Computed values

[rev-vdW-DF2] the reaction CH3NHCH2* → CH3NHCH* + H* on Ni-terminated δ-Ni2Si(100) (axes b < a < c): C–H distance in the transition state, breaking bond = 1.74 Å, magnitude of the TS imaginary frequency with the slab atoms held fixed = 588 1/cm, transition-state net Bader charge of the adsorbate = -0.10 e, zero-point energy correction to the forward activation energy = -0.15 eV
[transition-state theory on r²SCAN+rVV10] amorphous InGaZnO4 at zero adsorbate coverage, etch step CHF3(g) → CHF2 (on 1 O) + F (on 1 Ga) (CHF3 breaking its C-F bond), 1.16 nm² cell (remark: not checked against measurements; a lower path may exist; one patch of a glass that a learned potential made): log10(rate/s⁻¹) per free site, from the gas at 1 Torr and 250 °C = -9.1, log10(rate/s⁻¹) per free site, from the gas at 1 Torr and 600 °C = -4.3, log10 of the first-order rate constant in s⁻¹ for reaction of the adsorbed reactant at 25 °C = -18.9, log10 of the first-order rate constant in s⁻¹ for reaction of the adsorbed reactant at 250 °C = -5.2, log10 of the first-order rate constant in s⁻¹ for reaction of the adsorbed reactant at 600 °C = 2.1